First-principles data

bare Mo(110), reaction Si(NCO)4 → Si(NCO)3* + NCO*, 1.12 nm² cell
functional: r2SCAN+rVV10
qB(reacting Mo, TS) from Bader charge analysis: 0.22 e
qB(reacting Si, TS) from Bader charge analysis: 2.37 e
qB(reacting N, TS) from Bader charge analysis: -1.20 e

W (110), bare, reaction MoO2Cl2 → MoOCl2* + O* at a full inhibitor layer of pyridine (bound by pyridine → C5H4N* + ½ H2; 4.7 per nm²), cell footprint 1.48 nm²
functional: r2SCAN+rVV10
remark: the inhibitors move aside, over an unknown barrier
qB(reacting Mo, TS) from Bader charge analysis: 1.69 e
qB(reacting O, TS) from Bader charge analysis: -1.16 e

amorphous SiO₂ surface with an OH density of 4.1 nm⁻², reaction O-H* + MoO2Cl2 → O-MoO2Cl* + HCl at a full inhibitor layer of (3-aminopropyl)triethoxysilane (bound by APTES + H* → SiC7H18NO2* + C2H6O; 1.4 per nm²), cell footprint 1.45 nm²
functional: r2SCAN+rVV10
remark: an unconfirmed saddle; one patch of a glass that a learned potential made; the slab has a lower form
qB(reacting Mo, TS) from Bader charge analysis: 2.62 e
qB(reacting Cl, TS) from Bader charge analysis: -0.65 e